HSE06 run on GeSn3S7Se (P3m1) finished: m_e* = 0.53 m_0
r²SCAN run on Al2In2AsSb3 (No. 115) finished: m_e* = 0.06 m_0